1. C₂CuN₂Se₂ (C2/m): r2SCAN+D3(BJ) average nearest-neighbor distance at the 4-coordinate Cu site 2.454 Å
2. CuHg₂GaSe₃S (Cm): r2SCAN average nearest-neighbor distance at the 4-coordinate Cu site 2.405 Å
3. CuScAlSe₂Te₂ (C2): r2SCAN average nearest-neighbor distance at the 4-coordinate Cu site 2.485 Å
4. Cu₂Ni₂TeO₆ (C2/m): PBEsol average nearest-neighbor distance at the 4-coordinate Cu site 2.058 Å
5. CuAg₂VS₃Se (Cm): PBEsol average nearest-neighbor distance at the 4-coordinate Cu site 2.278 Å